According to r²SCAN, K substituting for Ta (6-fold site) in TaN (P-62m) (1 in 18) has an a of 5.237 Å, a unit-cell parameter c of 2.936 Å, an average distance from the dopant site to its 6 nearest neighbors of 2.346 Å and a change in cell volume per atom of 2.320 %.
According to r²SCAN, a neutral vacant oxygen site (VO) (next to 5 Sc and 1 Zr) in monoclinic O1 Sc3 Zr1 (Cm) (30-atom cell) has a density of states within about 0.4 eV of the Fermi energy of 1.072 states/eV per atom.
At the r²SCAN level, a (100) slab of tetragonal Ba1 P1 Ru1 Zn1 (P4/nmm) (5.9 Å film) shows a density of states within about 0.2 eV of the Fermi energy of 0.615 states/eV per atom.
At the GGA-PBEsol level, magnesium incorporated on the zinc sublattice (MgZn) (site 1 of 5) in triclinic Hg1 S4 Se2 Zn5 (P1) (1 in 10) shows a substitution energy of -1.14 eV.